Computed values

Calculations on a neutral B-on-As antisite defect in AlB2PAs2 (Imm2) (supercell size: 30 atoms, reference: pure elements) with r2SCAN yield a formation energy of 2.89 eV.

With r2SCAN, we obtain for a neutral Mo-site vacancy (next to 8 Mo) in Mo7Ni (Im-3m) (32-atom host supercell, Mo-rich regime) a formation energy of 2.93 eV.

With PBEsol, we obtain for a neutral Y vacancy (site 1 of 2) in Y2Sc3AlN6 (C2) (48-atom cell, from the pure elements) (remark: doubtful) a formation energy of 8.36 eV.

Calculations on a neutral Au-site vacancy in Rb4Au2O (C2/m) (supercell size: 35 atoms, reference: pure elements) with MS-PBEl (remark: doubtful: it includes the strain energy of another functional's geometry) yield a formation energy of 0.51 eV.

With r2SCAN, we obtain for a neutral Cu-on-Co antisite defect (next to 9 Co and 3 Cu) in Co2AgCu (Cm) (supercell size: 36 atoms, reference: pure elements) a formation energy of 0.16 eV.

Calculations on a neutral Sb vacancy in Sr2Au2Sb (C2/m) (30-atom cell, from the pure elements) with PBEsol (remark: doubtful: it relaxed to a cell whose proportions differ from the given one's by over 8%) yield a formation energy of 2.07 eV.

With r2SCAN, we obtain for a neutral Si-on-Pd antisite defect in CoPdSi (P4/nmm) (supercell size: 24 atoms, reference: pure elements) a formation energy of 1.19 eV.

Calculations on neutral Li in an interstitial position in Ge5Si2C (Cm) (supercell size: 32 atoms, reference: pure elements) with r2SCAN yield a formation energy of 0.11 eV.

With HSE06, we obtain for a neutral Ga vacancy in Hf5Ga2Sb (Fmmm) (32-atom cell, from the pure elements) (remark: doubtful: it includes the strain energy of another functional's geometry) a formation energy of 2.82 eV.

Calculations on neutral N in an interstitial position in IrCu2Al3 (P4/mmm) (supercell size: 24 atoms, reference: pure elements) with r2SCAN yield a formation energy of 0.81 eV.

Calculations on a neutral Y-site vacancy (site 1 of 2) in Y3Sc2In3N8 (C2/m) (supercell size: 32 atoms, reference: pure elements) with r2SCAN+D3(BJ)-ATM (remark: doubtful: it includes the strain energy of another functional's geometry) yield a formation energy of 9.53 eV.

Calculations on a neutral Ag-on-Mg antisite defect in Mg2Sc2Ag3Zn (P-4m2) (supercell size: 32 atoms, reference: pure elements) with PET-OMat-S (machine-learned potential) yield a formation energy of 0.42 eV.